Within PBEsol + Landauer transport, Si at the Σ3 (111)[1-10] symmetric tilt grain boundary (coherent twin) in fcc Rh (substituting for Rh, 5.33 solute atoms per nm²) (remark: the same calculation in r2SCAN missed its lab check on pure metals' clean boundaries; may not be converged) is found to have a specific resistance added to the clean boundary's of 0.294 fΩ m², a specific resistance of 0.372 fΩ m², a mean electron reflection probability of 45.1 % and a Landauer conductance per area of 1.212 ×10¹⁵ S/m². Within LAK + Landauer transport, C solute at the Cu Σ5(310)[001] STGB (fcc) (interstitial solute, 1.24×10¹⁴ atoms/cm²) (remark: the same calculation in r2SCAN missed its lab check on pure metals' clean boundaries) is found to have a specific resistance added to the clean boundary's of 0.155 fΩ m², a specific resistance of 0.312 fΩ m², a mean electron reflection probability of 26.3 % and a Landauer conductance per area of 0.8423 ×10¹⁵ S/m². Within PBEsol + Landauer transport, Al substituting for Sc at the Σ3 (112)[1-10] symmetric tilt grain boundary in L12 Al3Sc (areal solute density 1.22 atoms/nm²) (remark: the same calculation in r2SCAN missed its lab check on pure metals' clean boundaries; may not be converged) is found to have a specific resistance added to the clean boundary's of 0.050 fΩ m², a specific resistance of 1.78 fΩ m², a mean electron reflection probability of 50.2 % and a Landauer conductance per area of 0.2812 ×10¹⁵ S/m². phosphorus on the Al sublattice at the Σ3 (112)[1-10] symmetric tilt grain boundary in NiAl with the CsCl structure (areal solute density 2.49 atoms/nm²) was studied in r2SCAN + Landauer transport (remark: this method missed its lab check on pure metals' clean boundaries; may not be converged), where its specific resistance added to the clean boundary's equals 0.134 fΩ m², its specific resistance equals 0.425 fΩ m², its mean electron reflection probability equals 30.8 % and its Landauer conductance per area equals 0.7245 ×10¹⁵ S/m². Within r2SCAN + Landauer transport, interstitial B at the Σ7 (321)[-111] symmetric tilt grain boundary in CsCl-type RuAl (1.0 solute atoms per nm²) (remark: this method missed its lab check on pure metals' clean boundaries; may not be converged) is found to have a specific resistance added to the clean boundary's of 0.020 fΩ m², a specific resistance of 1.14 fΩ m², a mean electron reflection probability of 60.9 % and a Landauer conductance per area of 0.5346 ×10¹⁵ S/m². the bcc Mo Σ13(431)[-111] symmetric tilt GB with H solute (interstitial solute, 3.95×10¹⁴ atoms/cm²) was studied in r2SCAN + Landauer transport (remark: this method missed its lab check on pure metals' clean boundaries; may not be converged), where its specific resistance added to the clean boundary's equals -0.029 fΩ m², its specific resistance equals 0.782 fΩ m², its mean electron reflection probability equals 48.0 % and its Landauer conductance per area equals 0.6145 ×10¹⁵ S/m². Mg solute at the Ir Σ5(210)[001] STGB (fcc) (solute in place of Ir, solute density per area 3.03 nm⁻²) was studied in LAK + Landauer transport (remark: the same calculation in r2SCAN missed its lab check on pure metals' clean boundaries; may not be converged), where its specific resistance added to the clean boundary's equals 0.208 fΩ m², its specific resistance equals 0.693 fΩ m², its mean electron reflection probability equals 58.3 % and its Landauer conductance per area equals 0.8418 ×10¹⁵ S/m². Within r2SCAN + Landauer transport, S substituting for Co at the Σ9 (221)[1-10] symmetric tilt grain boundary in fluorite CoSi2 (areal solute density 0.79 atoms/nm²) (remark: this method missed its lab check on pure metals' clean boundaries; the solute hardly binds there; the solute's site lies off the boundary plane; may not be converged) is found to have a specific resistance added to the clean boundary's of 0.070 fΩ m², a specific resistance of 2.05 fΩ m², a mean electron reflection probability of 62.5 % and a Landauer conductance per area of 0.3043 ×10¹⁵ S/m². Within PBEsol + Landauer transport, P impurity at the hcp Ru (10-12)[1-210] symmetric tilt GB (solute in place of Ru, solute density per area 1.46 nm⁻²) (remark: the same calculation in r2SCAN missed its lab check on pure metals' clean boundaries; may not be converged) is found to have a specific resistance added to the clean boundary's of 0.003 fΩ m², a specific resistance of 0.547 fΩ m², a mean electron reflection probability of 48.7 % and a Landauer conductance per area of 0.8900 ×10¹⁵ S/m². the MnP-type NiSi (2 -3 5)/(-1 0 -1) asymmetric 104° grain boundary doped with interstitial oxygen (site ranked 19 of 156 by stability with a machine-learned interatomic potential (1 = most stable), 0.79 solute atoms/nm²) was studied in LAK + Landauer transport (remark: the same calculation in r2SCAN missed its lab check on pure metals' clean boundaries; may depend on the cell's size; may not be converged), where its specific resistance added to the clean boundary's equals 0.11 fΩ m², its specific resistance equals 2.12 fΩ m², its mean electron reflection probability (incident from the (2 -3 5) grain) equals 54.2 %, its mean electron reflection probability (incident from the (-1 0 -1) grain) equals 57.4 % and its Landauer conductance per area equals 0.2630 ×10¹⁵ S/m². Al substituting for Ti at the (011) twin boundary in C54 TiSi2 (3.53 solute atoms per nm², with a the shortest axis and c the longest) was studied in LAK + Landauer transport (remark: the same calculation in r2SCAN missed its lab check on pure metals' clean boundaries; may not be converged), where its specific resistance added to the clean boundary's equals 1.11 fΩ m², its specific resistance equals 1.93 fΩ m², its mean electron reflection probability equals 54.3 % and its Landauer conductance per area equals 0.2816 ×10¹⁵ S/m². Within LAK + Landauer transport, Ru_Al substitution at the (101)[010] STGB in θ-CuAl2 (areal solute density 4.34 atoms/nm²) (remark: the same calculation in r2SCAN missed its lab check on pure metals' clean boundaries; a lower structure of the clean boundary exists; may not be converged) is found to have a specific resistance added to the clean boundary's of 0.693 fΩ m², a specific resistance of 1.37 fΩ m², a mean electron reflection probability of 56.7 % and a Landauer conductance per area of 0.4140 ×10¹⁵ S/m².